Computed values

Compound; Case; Method; Remark; Lattice parameter a [Å]; Lattice constant c [Å]
wurtzite AlN with O on 6.25% of the anion sites and compensating vacancies on 2.08% of the cation sites; (0001) film at +2% biaxial strain, Al47N45O3 cell; r2SCAN+rVV10; not checked against measurements; 3.166; 4.901